bare (110)-oriented copper surface, surface Cu atom (bonded to 7 Cu, and to Si of the adsorbate; 0.1 Å above the adsorbate-free surface's top heavy atom; one of 2 alike) beside the adsorbed product of the step SiMe3(NMe2) → SiMe3* + NMe2*, adsorption density 0.93 nm⁻²
functional: r²SCAN on r²SCAN+rVV10 geometries
remark: the product may have lower forms
Cu Bader charge (ground state): 0.04 e
net Bader charge of the core-ionized copper atom, core-hole charge included: 0.53 e
range (max − min) of Cu 2p3/2 shifts over like atoms in the initial-state approximation: 0.31 eV